Calculated properties

| Formula | Space group | Case | Functional | Vacuum work function [eV] |
|---|---|---|---|---|
| NiCaCN | - | (100) thin film, ~9 Å thick, indexed on the ordered crystal's axes, outermost Ca replaced by Sr | rev-vdW-DF2 | 2.81 |
| Sc5GeTe4 | I4/m | (110) surface plane, 12.9 Å thick layer | r2SCAN+SOC | 3.25 |